Pt₂Si on Si(110), with segregated Sr / r2SCAN / interfacial energy σ: 0.13 J/m^2
MgGa₂ on 4H-SiC(0001̄) / r2SCAN / interfacial energy σ: 1.32 J/m^2
CaAu5 on BeTe(001) / r2SCAN / interfacial energy σ: -0.11 J/m^2